Simulation summary

monoclinic TlIn3P2Bi2 (space group C2)
functional: HSE06
ΔH_mix relative to In2PBi (I-42d) and Tl2PBi (I-42d): 2.287 meV atom⁻¹